Simulation summary

A neutral Se monovacancy (site 1 of 2) in Y2Se3 [C2/m, No. 12] (periodic cell with 30 atoms) was studied in DD-r2SCANH (remark: doubtful: the moment doesn't fit the electron count, so bands are partly filled on this k-mesh), where its calculated widest gap near the Fermi level equals 1.333 eV, its calculated gap between filled and empty levels equals 0.000 eV, its net spin moment of the cell equals 1.5 μB and its largest spin moment on one atom equals 0.102 μB.
Ti6W3CoNi2 [Cmmm, No. 65] was studied in EAM (force field), where its transverse speed of sound in a polycrystal equals 2.674 km/s and its elastic Debye temperature equals 357.0 K.